Computed values

optB88-vdW//r2SCAN+rVV10 run on methylated amorphous SiO2 with 2.8 Si-CH3/nm² and 1.4 OH/nm² (model of SiOCH), reaction O-H* + WCl5 → O-WCl4* + HCl, supercell area of 1.45 nm² (remark: r2SCAN+rVV10 missed its lab check on barriers; one patch of a glass that a learned potential made; the slab may have a lower form) finished: activation barrier (from the adsorbed state) = 0.60 eV, transition-state energy (relative to the separated reactants) = -0.36 eV
RPBE//r2SCAN+rVV10 run on otherwise H-terminated Si(001)-(2×1), reaction NH3(g) → NH2* + H* (dissociative adsorption) at neighbouring atoms of two dimers in one row (bare Si and bare Si), surface supercell of 2.36 nm² (remark: r2SCAN+rVV10 missed its lab check on barriers) finished: activation barrier (from the adsorbed state) = 0.42 eV, transition-state energy (relative to the separated reactants) = -0.59 eV, reverse barrier = 1.49 eV